DFT results

1. PtAuF6 (P-1): r2SCAN meta-GGA density 7.54 g/cm³, energy above competing phases 8 meV/atom, cohesive energy 3.10 eV/atom
2. Heusler Ni₂FeAl: DFT (PBEsol) net magnetic moment 0.8 μB/atom
3. MnMoBr4 (P-42c): r²SCAN+U+rVV10 density 4.23 g/cm³, energy above competing phases 163 meV/atom
4. cubic Np₂Ni₂₁B₆ (Fm3̄m, cubic): r2SCAN meta-GGA density 9.92 g/cm³, cohesive energy 5.23 eV/atom, states at Fermi level 0.779 per eV per atom
5. rhombohedral ZnInGaO₄ (R3m, rhombohedral): HSE06 hybrid DFT calculated band gap 3.0 eV; vs measured: ZnInGaO4 (R-3m): band gap = 3.5 eV (single crystal)
6. trigonal Eu₂(BO₃)Cl (P3̄m1, trigonal): DFT (PBE) largest atomic moment 6.77 μB, magnetisation 1.35 T, size of the spin polarisation at Fermi level 89 %, lead of parallel spins over the best other order 0.0 meV per magnetic atom
7. monoclinic Gd₂MoO₄N (C2/m, monoclinic): DFT (PBE) density 7.16 g/cm³, energy above competing phases 33 meV/atom, cohesive energy 6.51 eV/atom
8. triclinic Zn₂Sc₂(CN₂)₅ (P1̄, triclinic): r²SCAN+D4 density 3.10 g/cm³
9. tetragonal K₂TaWO₆ (I4/mmm, tetragonal): r2SCAN meta-GGA net magnetic moment 0.0 μB/atom
10. orthorhombic RbPbF₃ (Pnma, orthorhombic): r2SCAN meta-GGA volume 20 Å³/atom
11. monoclinic Ag₂NiCl₆ (C2/m, monoclinic): HSE06 hybrid DFT calculated least direct gap 0.58 eV
12. triclinic Al₆CrGeO₁₁(OH)₃ (P1, triclinic): r²SCAN+U largest atomic moment 2.40 μB, magnetisation 0.00 T, lead of parallel spins over the best other order -1 meV per magnetic atom
13. tetragonal Hf₂N₂Te (I4/mmm, tetragonal): r2SCAN meta-GGA density 9.92 g/cm³, energy above competing phases 89 meV/atom, cohesive energy 6.46 eV/atom
14. tetragonal Mn₅SiB₂ (I4/mcm, tetragonal): DFT (PBE) density 6.79 g/cm³, energy above competing phases 8 meV/atom, cohesive energy 4.97 eV/atom, states at Fermi level 0.90 per eV per atom
15. orthorhombic PbHfS₃ (Pnma, orthorhombic): HSE06 hybrid DFT calculated band gap 2.0 eV
16. Na3Mn3SbP2 (P4/nmm): r²SCAN+rVV10 largest atomic moment 3.99 μB, magnetisation 0.00 T, lead of parallel spins over the best other order -468 meV per magnetic atom
17. orthorhombic ThReB₄ (Cmmm, orthorhombic): r2SCAN meta-GGA net magnetic moment 0.0 μB/atom
18. monoclinic KYSiSe₄ (P2₁, monoclinic), start: r²SCAN: GW (G0W0 from r²SCAN) calculated band gap 3.8 eV
19. monoclinic Na₂Sb₂(C₂O₄)F₆ (C2/c, monoclinic): r²SCAN+rVV10 shear modulus 17 GPa, Young's modulus 44 GPa
20. CoMnO2 (P21/c): r²SCAN+U formation energy -1.6 eV/atom
21. monoclinic ScZrVF₉ (P2/m, monoclinic): r²SCAN+U density 2.70 g/cm³, energy above competing phases 91 meV/atom, states at Fermi level 0.22 per eV per atom
22. orthorhombic NaCdP (Pnma, orthorhombic): r2SCAN meta-GGA net magnetic moment 0.0 μB/atom
23. trigonal Cu₃SbI₆ (P31m, trigonal): r²SCAN+rVV10 density 5.48 g/cm³, energy above competing phases 30 meV/atom, cohesive energy 2.62 eV/atom
24. hexagonal Zr₄Re₅Tc₃ (0001) surface (P6̄m2, hexagonal): r2SCAN meta-GGA surface energy 3.0 J/m2
25. Cs2CaMoF6 (Fm-3m): r2SCAN meta-GGA largest atomic moment 1.15 μB, magnetisation 0.00 T
26. NiTcO3 (Pnna): r²SCAN+U volume 11 Å³/atom
27. Mg2TcO4 (C2/c): r2SCAN meta-GGA net magnetic moment 0.0 μB/atom
28. hexagonal AgNbSe₂ (P6̄m2, hexagonal): r²SCAN+rVV10 net magnetic moment 0.0 μB/atom
29. monoclinic V₄Mo₂O₁₃ (C2/m, monoclinic): r2SCAN meta-GGA net magnetic moment 0.3 μB/atom
30. cubic Sc₃Ta₅V₁₆ (P4̄3m, cubic): r2SCAN meta-GGA shear modulus 21 GPa, Young's modulus 59 GPa
31. B2 ScAl (Pm3̄m, cubic): derived from the RPA on formation and cohesion (on PBEsol's orbitals) heat of formation per weight by the RPA 1.225 kJ/g
32. tetragonal CuGa₃P₂Se₂ (P4̄m2, tetragonal): r2SCAN meta-GGA density 4.87 g/cm³, energy above competing phases 8 meV/atom, cohesive energy 3.57 eV/atom